Formula; Space group; Case; Method; Remark; Result
Zr₅Sb₄; P6₃/mcm; r2SCAN structure; HSE06 + Boltzmann transport with a constant relaxation time; "the same calculation in r2SCAN missed its lab check on Hall coefficients for a constant mean free path; the mean Hall coefficient's sign depends on the scattering that is assumed; so anisotropic that a polycrystal's value can lie far from the mean"; "ordinary RH (B ∥ a, B → 0, 295 K) -9.76 ×10⁻¹⁰ m³/C; ordinary Hall resistivity per unit field ρH/B at 295 K for weak B along c (negative for electron-like conduction) 8.33 ×10⁻¹⁰ m³/C; orientationally averaged weak-field ordinary Hall coefficient at 295 K -3.73 ×10⁻¹⁰ m³/C"
TaTe4; P4/mcc; r2SCAN structure; LAK + Boltzmann transport with a constant relaxation time; "the same calculation in r2SCAN missed its lab check on Hall coefficients for a constant mean free path; without dispersion, so weakly bound layers or chains may lie too far apart; so anisotropic that a polycrystal's value can lie far from the mean"; "ordinary RH (B ∥ a, B → 0, 295 K) -6.40 ×10⁻¹⁰ m³/C; ordinary Hall resistivity per unit field ρH/B at 295 K for weak B along c (negative for electron-like conduction) -33.2 ×10⁻¹⁰ m³/C; orientationally averaged weak-field ordinary Hall coefficient at 295 K -15.3 ×10⁻¹⁰ m³/C"
Pt3Ga; I4/mcm; r2SCAN structure; LAK + Boltzmann transport with a constant mean free path; "the same calculation in r2SCAN missed its lab check; the lattice has imaginary phonons at 295 K in one or more functionals; the mean Hall coefficient's sign depends on the scattering that is assumed"; "ordinary RH (B ∥ a, B → 0, 295 K) -0.780 ×10⁻¹⁰ m³/C; ordinary Hall resistivity per unit field ρH/B at 295 K for weak B along c (negative for electron-like conduction) 0.043 ×10⁻¹⁰ m³/C; orientationally averaged weak-field ordinary Hall coefficient at 295 K -0.506 ×10⁻¹⁰ m³/C"
RhNiP; P4/nmm; r2SCAN structure; HSE06 + Boltzmann transport with a constant mean free path; "the same calculation in r2SCAN missed its lab check; a component's sign depends on the scattering that is assumed"; "ordinary RH (B ∥ a, B → 0, 295 K) -2.86 ×10⁻¹⁰ m³/C; ordinary Hall resistivity per unit field ρH/B at 295 K for weak B along c (negative for electron-like conduction) 1.05 ×10⁻¹⁰ m³/C; orientationally averaged weak-field ordinary Hall coefficient at 295 K -1.56 ×10⁻¹⁰ m³/C"
Hg₂Rh; P4/mmm; -; PBEsol + Boltzmann transport with electron-phonon scattering; "the same calculation in r2SCAN missed its lab check on Hall coefficients for a constant mean free path; may not be converged"; "ordinary RH (B ∥ a, B → 0, 295 K) -0.019 ×10⁻¹⁰ m³/C; ordinary Hall resistivity per unit field ρH/B at 295 K for weak B along c (negative for electron-like conduction) -0.412 ×10⁻¹⁰ m³/C; orientationally averaged weak-field ordinary Hall coefficient at 295 K -0.150 ×10⁻¹⁰ m³/C; Hall mobility μH limited by electron-phonon scattering (T = 295 K, from orientationally averaged quantities) 3.1 cm2/V·s"
body-centered cubic magnesium; -; r2SCAN structure; r2SCAN + Boltzmann transport with a constant relaxation time; "this method missed its lab check on Hall coefficients for a constant mean free path; the lattice has imaginary phonons at 295 K in one or more functionals"; ordinary Hall coefficient R0 in the weak-field limit at 295 K (negative for electron-like carriers) -0.351 ×10⁻¹⁰ m³/C
BiPd; P2₁/c; r2SCAN structure, axes a < c < b; PBEsol + Boltzmann transport with a constant mean free path; the same calculation in r2SCAN missed its lab check; orientationally averaged weak-field ordinary Hall coefficient at 295 K 0.176 ×10⁻¹⁰ m³/C
Sn₅La₂; Cmmm; r2SCAN structure, axes a < c < b; PBEsol + Boltzmann transport with a constant relaxation time; "the same calculation in r2SCAN missed its lab check on Hall coefficients for a constant mean free path; a component's sign depends on the scattering that is assumed; so anisotropic that a polycrystal's value can lie far from the mean"; "ordinary RH (B ∥ a, B → 0, 295 K) -1.45 ×10⁻¹⁰ m³/C; ordinary Hall coefficient for B ∥ b and ωcτ ≪ 1 at 295 K (RH < 0 for electrons) -1.42 ×10⁻¹⁰ m³/C; ordinary Hall resistivity per unit field ρH/B at 295 K for weak B along c (negative for electron-like conduction) 4.23 ×10⁻¹⁰ m³/C; orientationally averaged weak-field ordinary Hall coefficient at 295 K 0.452 ×10⁻¹⁰ m³/C"
GaCaGe; P6₃/mmc; r2SCAN structure; r2SCAN + SOC + Boltzmann transport with a constant relaxation time; "the same calculation in r2SCAN missed its lab check on Hall coefficients for a constant mean free path; the mean Hall coefficient's sign depends on the scattering that is assumed; so anisotropic that a polycrystal's value can lie far from the mean"; "ordinary RH (B ∥ a, B → 0, 295 K) 0.721 ×10⁻¹⁰ m³/C; ordinary Hall resistivity per unit field ρH/B at 295 K for weak B along c (negative for electron-like conduction) 19.6 ×10⁻¹⁰ m³/C; orientationally averaged weak-field ordinary Hall coefficient at 295 K 7.00 ×10⁻¹⁰ m³/C"
tungsten diarsenide; C2/m; r2SCAN structure, axes b < c < a; HSE06 + Boltzmann transport with a constant mean free path; "the same calculation in r2SCAN missed its lab check; a component's sign depends on the scattering that is assumed; so anisotropic that a polycrystal's value can lie far from the mean"; orientationally averaged weak-field ordinary Hall coefficient at 295 K -0.824 ×10⁻¹⁰ m³/C
Ta3Ge; I-4; r2SCAN structure; HSE06 + Boltzmann transport with a constant relaxation time; the same calculation in r2SCAN missed its lab check on Hall coefficients for a constant mean free path; "ordinary RH (B ∥ a, B → 0, 295 K) 11.8 ×10⁻¹⁰ m³/C; ordinary Hall resistivity per unit field ρH/B at 295 K for weak B along c (negative for electron-like conduction) -1.10 ×10⁻¹⁰ m³/C; orientationally averaged weak-field ordinary Hall coefficient at 295 K 7.51 ×10⁻¹⁰ m³/C"
C54 TiGe2; Fddd; r2SCAN structure, axes a < b < c; LAK + Boltzmann transport with a constant relaxation time; "the same calculation in r2SCAN missed its lab check on Hall coefficients for a constant mean free path; the mean Hall coefficient's sign depends on the scattering that is assumed"; "ordinary RH (B ∥ a, B → 0, 295 K) -0.771 ×10⁻¹⁰ m³/C; ordinary Hall coefficient for B ∥ b and ωcτ ≪ 1 at 295 K (RH < 0 for electrons) -1.28 ×10⁻¹⁰ m³/C; ordinary Hall resistivity per unit field ρH/B at 295 K for weak B along c (negative for electron-like conduction) -1.13 ×10⁻¹⁰ m³/C; orientationally averaged weak-field ordinary Hall coefficient at 295 K -1.06 ×10⁻¹⁰ m³/C"
IrGe; Pnma; r2SCAN structure, axes b < a < c; HSE06 + Boltzmann transport with a constant mean free path; "the same calculation in r2SCAN missed its lab check; so anisotropic that a polycrystal's value can lie far from the mean"; "ordinary RH (B ∥ a, B → 0, 295 K) 1.63 ×10⁻¹⁰ m³/C; ordinary Hall coefficient for B ∥ b and ωcτ ≪ 1 at 295 K (RH < 0 for electrons) 1.15 ×10⁻¹⁰ m³/C; ordinary Hall resistivity per unit field ρH/B at 295 K for weak B along c (negative for electron-like conduction) 2.38 ×10⁻¹⁰ m³/C; orientationally averaged weak-field ordinary Hall coefficient at 295 K 1.72 ×10⁻¹⁰ m³/C"
In₃Au₃Sr; Pmmn; r2SCAN structure, axes a < b < c; HSE06 + Boltzmann transport with a constant relaxation time; "the same calculation in r2SCAN missed its lab check on Hall coefficients for a constant mean free path; a component's sign depends on the scattering that is assumed"; "ordinary RH (B ∥ a, B → 0, 295 K) 4.08 ×10⁻¹⁰ m³/C; ordinary Hall coefficient for B ∥ b and ωcτ ≪ 1 at 295 K (RH < 0 for electrons) 1.55 ×10⁻¹⁰ m³/C; ordinary Hall resistivity per unit field ρH/B at 295 K for weak B along c (negative for electron-like conduction) 0.567 ×10⁻¹⁰ m³/C; orientationally averaged weak-field ordinary Hall coefficient at 295 K 2.07 ×10⁻¹⁰ m³/C"
B1 hafnium carbide; -; -; r2SCAN + Boltzmann transport with electron-phonon scattering; this method missed its lab check on Hall coefficients for a constant mean free path; "ordinary Hall coefficient R0 in the weak-field limit at 295 K (negative for electron-like carriers) 2.53 ×10⁻¹⁰ m³/C; 295 K carrier Hall mobility (phonon scattering only) 20 cm2/V·s"
B1 hafnium nitride; -; r2SCAN structure; PBEsol + Boltzmann transport with a constant mean free path; the same calculation in r2SCAN missed its lab check; ordinary Hall coefficient R0 in the weak-field limit at 295 K (negative for electron-like carriers) -1.19 ×10⁻¹⁰ m³/C
SnNi₂Lu₆; Immm; r2SCAN structure, axes a < b < c; LAK + Boltzmann transport with a constant mean free path; the same calculation in r2SCAN missed its lab check; "ordinary RH (B ∥ a, B → 0, 295 K) -10.0 ×10⁻¹⁰ m³/C; ordinary Hall coefficient for B ∥ b and ωcτ ≪ 1 at 295 K (RH < 0 for electrons) 16.0 ×10⁻¹⁰ m³/C; ordinary Hall resistivity per unit field ρH/B at 295 K for weak B along c (negative for electron-like conduction) 6.37 ×10⁻¹⁰ m³/C; orientationally averaged weak-field ordinary Hall coefficient at 295 K 4.10 ×10⁻¹⁰ m³/C"
CsCl-type CdSr; -; r2SCAN structure; r2SCAN + Boltzmann transport with a constant mean free path; "this method missed its lab check; the bands' parts of the mean Hall coefficient nearly cancel, so unequal scattering could change even its sign"; ordinary Hall coefficient R0 in the weak-field limit at 295 K (negative for electron-like carriers) 0.730 ×10⁻¹⁰ m³/C
MoHfSi; Pnma; r2SCAN structure, axes b < a < c; r2SCAN + SOC + Boltzmann transport with a constant relaxation time; "the same calculation in r2SCAN missed its lab check on Hall coefficients for a constant mean free path; a component's sign depends on the scattering that is assumed"; "ordinary RH (B ∥ a, B → 0, 295 K) -1.93 ×10⁻¹⁰ m³/C; ordinary Hall coefficient for B ∥ b and ωcτ ≪ 1 at 295 K (RH < 0 for electrons) -8.13 ×10⁻¹⁰ m³/C; ordinary Hall resistivity per unit field ρH/B at 295 K for weak B along c (negative for electron-like conduction) 2.43 ×10⁻¹⁰ m³/C; orientationally averaged weak-field ordinary Hall coefficient at 295 K -2.54 ×10⁻¹⁰ m³/C"
V₃B₂; P4/mbm; r2SCAN structure; LAK + Boltzmann transport with a constant relaxation time; the same calculation in r2SCAN missed its lab check on Hall coefficients for a constant mean free path; "ordinary RH (B ∥ a, B → 0, 295 K) 1.81 ×10⁻¹⁰ m³/C; ordinary Hall resistivity per unit field ρH/B at 295 K for weak B along c (negative for electron-like conduction) 3.81 ×10⁻¹⁰ m³/C; orientationally averaged weak-field ordinary Hall coefficient at 295 K 2.47 ×10⁻¹⁰ m³/C"
Chevrel-phase Mo₆TlS₈; -; r2SCAN structure; r2SCAN + SOC + Boltzmann transport with a constant mean free path; the same calculation in r2SCAN missed its lab check; "ordinary RH (B ∥ a, B → 0, 295 K) -8.49 ×10⁻¹⁰ m³/C; ordinary Hall resistivity per unit field ρH/B at 295 K for weak B along c (negative for electron-like conduction) -6.41 ×10⁻¹⁰ m³/C; orientationally averaged weak-field ordinary Hall coefficient at 295 K -7.80 ×10⁻¹⁰ m³/C"
Pu2C3-type lanthanum sesquicarbide; -; r2SCAN structure; LAK + Boltzmann transport with a constant mean free path; the same calculation in r2SCAN missed its lab check; ordinary Hall coefficient R0 in the weak-field limit at 295 K (negative for electron-like carriers) -0.814 ×10⁻¹⁰ m³/C
Nb₃S₄; P6₃/m; r2SCAN structure; r2SCAN + Boltzmann transport with a constant mean free path; "this method missed its lab check; the mean Hall coefficient's sign depends on the scattering that is assumed; so anisotropic that a polycrystal's value can lie far from the mean"; "ordinary RH (B ∥ a, B → 0, 295 K) 1.91 ×10⁻¹⁰ m³/C; ordinary Hall resistivity per unit field ρH/B at 295 K for weak B along c (negative for electron-like conduction) 20.1 ×10⁻¹⁰ m³/C; orientationally averaged weak-field ordinary Hall coefficient at 295 K 7.99 ×10⁻¹⁰ m³/C"
InNi₂Lu₂; Cmmm; r2SCAN structure, axes c < a < b; PBEsol + Boltzmann transport with a constant mean free path; "the same calculation in r2SCAN missed its lab check; a component's sign depends on the scattering that is assumed; so anisotropic that a polycrystal's value can lie far from the mean"; "ordinary RH (B ∥ a, B → 0, 295 K) -3.73 ×10⁻¹⁰ m³/C; ordinary Hall coefficient for B ∥ b and ωcτ ≪ 1 at 295 K (RH < 0 for electrons) 0.601 ×10⁻¹⁰ m³/C; ordinary Hall resistivity per unit field ρH/B at 295 K for weak B along c (negative for electron-like conduction) -0.185 ×10⁻¹⁰ m³/C; orientationally averaged weak-field ordinary Hall coefficient at 295 K -1.11 ×10⁻¹⁰ m³/C"